When Fe2/Cu(111) (most stable isomer lying flat on the surface) is calculated with r²SCAN+rVV10, the minimum Fe-Fe interatomic distance in the cluster is 2.27 angstrom, the distance to the nearest surface Cu atom is 2.37 angstrom, the Bader charge transfer from the cluster to the support (positive when the cluster loses electrons) is 0.54 e, the sum of the Hirshfeld spin moments of the cluster atoms is 6.6 μ_B and the cluster–support adhesion energy, E_adh (gas-phase cluster fixed in the adsorbed geometry as reference, positive for binding) is 4.59 eV.
We ran B3LYP-D4/C-PCM on the first transition state in the aqueous cleavage of the Si-N bond of SiCl(OH)2-NHSiH3 (a cluster model of nitride with leftover Cl) by two HF (3 further explicit waters, etchant at 1 mol/L, its parts already together, associative path; at this point: Si-F forms and 2 H transfers) and found that its Si-N bond distance (bond to the leaving group) is 1.704 angstrom, its imaginary-mode frequency νi (magnitude) is 179 1/cm, its internuclear distance of the nascent Si–F bond is 2.240 angstrom and its angle between the forming bond and the leaving-group bond is 80 degrees.
When an O atom (bonded to 3 In and 1 Zn; to 3 In and 2 Zn without the defect; 1.50 Å from the defect) at an O vacancy (charge +2; the missing O was bonded to 2 In, 1 Ga and 1 Zn; nearest metals Ga at 2.0 Å, In at 2.1 Å, Zn at 2.2 Å, In at 2.2 Å and In at 3.4 Å) in amorphous phase of In-Ga-Zn-O with 3:2:1 cation stoichiometry is calculated with HSE06 on r²SCAN geometries (remark: such values missed their lab check; a learned potential made the glass; the sign means little, as η is near 1), the ¹⁷O NMR quadrupolar coupling parameter C_Q is -2.91 MHz.
When La_Al near the a-Al2O3/a-InGa3Zn2O8 interface (0.4 Å into the amorphous InGa3Zn2O8 from interface 1, at a site bonded to 5 O, Fermi level at the VBM of amorphous InGa3Zn2O8, against double hcp La and fcc Al) is calculated with r²SCAN (remark: one site in one model; not converged with the cell's size; not checked against measurements), the formation energy of the defect with charge q = 0 is 1.36 eV.
We ran HSE on a Si dangling bond (backed by two Si and one Ge, a model of the Pb1 centre) with added S near the interface of SiO2/Si0.75Ge0.25(001) strained to Si (in the Si0.75Ge0.25, 1.0 Å away from interface 1) (remark: one site in one model; the passivant also bonds to other atoms; its depth differs with its charge) and found that its total spin magnetisation in charge state -1 is 0.00 μ_B, its nearest-neighbor distance of the S atom, to Si, charge state -1 is 2.103 angstrom and its IAO-based partial atomic charge on S at total charge -1 is -0.40 e.
When Sn on Se's site in rock-salt PbSe (space group Fm-3m) is calculated with r²SCAN+rVV10, the nearest-neighbour Sn–Se distance, charge state +4 is 2.71 angstrom, the Sn dopant offset from the lattice site at q = +4 is 2.11 angstrom, the nearest-neighbour Sn–Pb distance, charge state -1 is 3.02 angstrom, the Sn dopant offset from the lattice site at q = -1 is 0.01 angstrom, the nearest-neighbour Sn–Pb distance, charge state -2 is 2.99 angstrom and the Sn dopant offset from the lattice site at q = -2 is 0.01 angstrom.
When the etch step *Al + *OH + HF(g) + H2O(g) → *Al-F + H2O(g) + H2O(g) (HF turning OH into H2O, with H2O as the proton's relay) on AlN(10-10) passivated with a single OH on every outermost Al and a single H on every outermost N (supercell cross-section 0.93 nm²) is calculated with transition-state theory on HSE06-D3(BJ)//r²SCAN+rVV10 (remark: not checked against measurements; the products lie above the transition state; the surface is metastable, as it has a lower form), the log base 10 of the per-second reaction rate constant of the adsorbed species at 25 °C is 6.0, the log base 10 of the per-second reaction rate constant of the adsorbed species at 250 °C is 8.7 and the log base 10 of the per-second reaction rate constant of the adsorbed species at 600 °C is 10.1.
We ran DD-PBE0 on HSE06 geometries on the Be_Ga-As_Ga associate in zinc-blende GaAs (space group F-43m) (charge 0, spin 1/2, about Cs symmetry, nucleus: Ga with 4 As at 2.45 to 2.46 Å, 10.14 Å from the atom with the most spin) (remark: the isotropic part lacks core polarization) and found that its isotropic hf interaction constant a of ⁶⁹Ga is 66.4 MHz and its ⁶⁹Ga anisotropic hyperfine parameter b (A∥ = a + 2b) is 1.95 MHz.
We ran TASK on r²SCAN+rVV10 geometries on 2H-MoTe2 (P63/mmc) with O on 6.25% of the Te sites (1.6×10²¹ cm⁻³) (bulk layered crystal, periodic array of neutral dopants, at the undoped r2SCAN+rVV10 lattice, no spin-orbit coupling) (remark: not checked against measurements) and found that its conduction electron group velocity as a fraction of the undoped band's at the filling level for one electron per dopant atom, corrected for folding by the dopant superlattice is 0.48, its Bloch character of the unfolded conduction band at the filling level for one electron per dopant atom is 66 %, its site-projected CB weight on O (at the filling level for 1 electron/dopant) is 1.6 % and its site-projected conduction-band weight (replaced atom, before doping, at the level reached with one electron per dopant) is 1.0 %.
We ran rev-vdW-DF2//r²SCAN+rVV10 on the reaction La(OCH3)* + Cl* + CH3OH(g) → La(OCH3)2* + HCl(g) at a top La atom (originally bonded to 8 Cl) on LaCl3(10-10) surface (1.96 nm^2 surface supercell) (remark: not checked against measurements) and found that its reaction energy of ligand uptake is 0.41 eV.
We ran rev-vdW-DF2 on CH3CH(CH3)CH3 surface species on a Ni2Al3(10-11) slab with aluminum termination and found that its change in zero-point vibrational energy (ZPVE) upon adsorption is -0.01 eV, its Bader charge on the adsorbate (net) is -0.09 e, its work function change upon adsorption at one adsorbate per 1.21 nm² is -0.23 eV and its harmonic ν_max of the adsorbate is 2997 1/cm.
When the reaction O-In(acac)2* + H2O → O-In(OH)(acac)* + Hacac (co-reactant's ligand exchange; following O-H* + In(acac)3 → O-In(acac)2* + Hacac; the grafted In is bonded to one O and two OH of the surface) on hydroxylated beta-Ga2O3 (010) surface with 5.8 terminal and 5.8 bridging OH groups per square nanometre (periodic surface cell, 1.37 nm²) is calculated with transition-state theory on r²SCAN+rVV10 (remark: this method missed its lab check on barriers; a higher saddle may lie on the way; a lower path may exist; the barrier may be largely the molecule's release from another site; the reference surface relaxed to a lower form), the lg(r/s⁻¹) per free surface site, gas → TS, 1 Torr, 200 °C is -5.1, the lg(r/s⁻¹) per free surface site, gas → TS, 1 Torr, 300 °C is -3.9, the lg(r/s⁻¹) per free surface site, gas → TS, 1 Torr, 400 °C is -3.1, the log10[k(100 °C)/s⁻¹], starting from the adsorbed state is -8.4, the log10[k(200 °C)/s⁻¹], starting from the adsorbed state is -3.9 and the log10[k(300 °C)/s⁻¹], starting from the adsorbed state is -0.9.
When the gas-phase protolysis PtF6 + CH3CH2OH → Pt(CH3CH2O)F5 + HF is calculated with transition-state theory with Eckart tunneling on r²SCAN-D4//ωB97X-D3(BJ) (remark: the same calculation in ωB97M-V missed its lab check on rates; in ωB97M-V at 300 °C it's limited by collisions, so only an upper bound; overstated, as the saddle lies below the reactants; strong spin-orbit coupling is left out), the log10 of the high-pressure-limit rate constant (cm³ molecule⁻¹ s⁻¹) at 100 °C is -12.3, the log10 of the high-pressure-limit rate constant (cm³ molecule⁻¹ s⁻¹) at 200 °C is -12.3, the log10 of the high-pressure-limit rate constant (cm³ molecule⁻¹ s⁻¹) at 300 °C is -12.3 and the log10 of the high-pressure-limit rate constant (cm³ molecule⁻¹ s⁻¹) at 400 °C is -12.3.
We ran binary-encounter-Bethe (BEB) theory on G0W0 levels//ωB97X-D3(BJ) on gaseous ZnH(hmds) (name: (bis(trimethylsilyl)amido)hydridozinc) (remark: not checked against measurements) and found that its ⟨σ_ion v⟩ for Maxwellian electrons at kT_e = 2 eV is 7.3e-16 m³/s, its ⟨σ_ion v⟩ for Maxwellian electrons at kT_e = 3 eV is 6.2e-15 m³/s, its ⟨σ_ion v⟩ for Maxwellian electrons at kT_e = 5 eV is 4.2e-14 m³/s and its ⟨σ_ion v⟩ for Maxwellian electrons at kT_e = 10 eV is 2.2e-13 m³/s.
We ran DD-r²SCAN on Mg on In's site next to Mo on In's site in bixbyite In2O3 (space group Ia-3) (in its lowest form at each charge) (remark: not checked against measurements) and found that its lowest principal value of the force dipole tensor at defect charge q = +2, Fermi level at the top of the valence band (positive when it dilates the crystal) is -7.5 eV, its median eigenvalue of Pij for q = +2 and EF = Ev (positive = lattice expansion) is -6.8 eV and its highest principal component of the elastic dipole tensor, P_max (charge state +2, Fermi level at the valence band maximum, positive for expansion of the host) is -6.1 eV.
When GaN in the flat-layer P6_3/mmc-type hexagonal structure (planarity imposed), 33.3% of cation sites occupied by Gd (-1% biaxial strain relative to the wurtzite phase's (0001) plane, one Ga32Gd16N48 SQS cell) is calculated with r²SCAN (remark: not checked against measurements), the energy relative to the wurtzite film is 371.5 meV per formula unit.